Computed values

ordered LiBr0.5I0.5 [I-42d, no. 122] by hybrid DFT (HSE06) => formation energy -1.58 eV per atom
Ta5Nb4Pd [P4/mmm, no. 123] by r2SCAN+SOC => near-Fermi-level density of states (DOS, window half-width ≈ 0.2 eV) 1.060 states/eV per atom